Task: estimate the DFT (r2SCAN) result for LiNi3B2 (P6222).
Answer: ρ 5.97 g/cm^3, decomposition energy (negative if stable) -41 meV atom⁻¹, E_coh 5.00 eV per atom and electronic density of states at the Fermi level N(EF) 0.23 per eV per atom

Q: What does r2SCAN+rVV10 give for ordered Cd2In0.5Ga0.5AsS2 (Cm, No. 8)?
A: The ρ is 5.04 g/cm^3, the decomposition energy (negative if stable) is 19 meV atom⁻¹ and the E_coh is 3.09 eV per atom.

Task: estimate the r2SCAN+U result for Cs6Ni5O9(O2) (P-1, No. 2).
Answer: ρ 4.31 g/cm^3 and decomposition energy (negative if stable) 43 meV atom⁻¹

Task: estimate the DFT (r2SCAN) result for Li3PtGaGe (P3m1, No. 156).
Answer: ρ 7.03 g/cm^3, E_coh 3.40 eV per atom and electronic density of states at the Fermi level N(EF) 0.225 per eV per atom

Task: estimate the DFT (r2SCAN) result for BaZr2N3 (P-3m1, No. 164).
Answer: ρ 6.88 g/cm^3, decomposition energy (negative if stable) 58 meV atom⁻¹, E_coh 6.25 eV per atom and electronic density of states at the Fermi level N(EF) 0.22 per eV per atom

Q: What does DFT (r2SCAN) give for Hf4Ta3Mo4Os (R3m, No. 160)?
A: The ρ is 13.75 g/cm^3, the decomposition energy (negative if stable) is 38 meV atom⁻¹, the E_coh is 6.88 eV per atom and the electronic density of states at the Fermi level N(EF) is 0.45 per eV per atom.

Task: estimate the DFT (r2SCAN) result for TaW2B (Pmmn).
Answer: ρ 17.11 g/cm^3, decomposition energy (negative if stable) 19 meV atom⁻¹, E_coh 7.96 eV per atom and electronic density of states at the Fermi level N(EF) 0.25 per eV per atom

Task: estimate the DFT (r2SCAN) result for B3 beryllium sulphide.
Answer: ρ 2.35 g/cm^3, decomposition energy (negative if stable) -1225 meV atom⁻¹ and E_coh 4.59 eV per atom
Measurements on BeS (F-43m) find a density of 2.36 g/cm³ (ZnS type) and a cohesive energy of 200.8 kcal/mol (zincblende).

Task: estimate the r2SCAN+rVV10 result for Li7PbBi7ZnCl32 (P-4, No. 81).
Answer: ρ 4.28 g/cm^3, decomposition energy (negative if stable) 22 meV atom⁻¹ and E_coh 3.06 eV per atom

Task: estimate the DFT (r2SCAN) result for Ba3W2O9 (R-3c).
Answer: ρ 7.35 g/cm^3, decomposition energy (negative if stable) -2 meV atom⁻¹ and E_coh 6.30 eV per atom

Task: estimate the DFT (r2SCAN) result for Ba2Ni2Ag (P-3m1, No. 164).
Answer: ρ 5.32 g/cm^3, decomposition energy (negative if stable) 124 meV atom⁻¹ and E_coh 3.24 eV per atom

Q: What does DFT (r2SCAN) give for ZnCo2O4 (R3m)?
A: The ρ is 6.12 g/cm^3, the decomposition energy (negative if stable) is 108 meV atom⁻¹ and the E_coh is 4.58 eV per atom.